V2CuAl2Ga (I4/mmm, No. 139) by PET-OMat-S (machine-learned potential) → lowest optical phonon at the zone centre (negative if imaginary) 89.98 cm⁻¹
FeCoMn4 (P2_1/m, No. 11) by PET-OMat-S (machine-learned potential) (remark: doubtful: it relaxed to a cell whose proportions differ from the given one's by over 8%) → lowest optical phonon at the zone centre (negative if imaginary) 116.6 cm⁻¹
Mg4La4BiP3O2 (Amm2, No. 38) by PBEsol → lowest optical phonon at the zone centre (negative if imaginary) 72.43 cm⁻¹
In4AlPSb4 (R3m, No. 160) by PET-OMat-S (machine-learned potential) → lowest optical phonon at the zone centre (negative if imaginary) 25.13 cm⁻¹